DD-PBE0 on HSE06 geometries gives substitutional N on the O site adjacent to substitutional Ga on the In site in bixbyite In2O3 (charge +3, spin 1, on the In site with 6 O at a mean 2.19 Å, about C1 symmetry, nucleus: In with 5 O at 2.08 to 2.17 Å, 2.9 Å from the atom with the most spin) (remark: the ground state is unsure) a CQ(¹¹⁵In) of 316 MHz and a spin-up minus spin-down electron count in the atom's Voronoi cell of 0.009 electrons.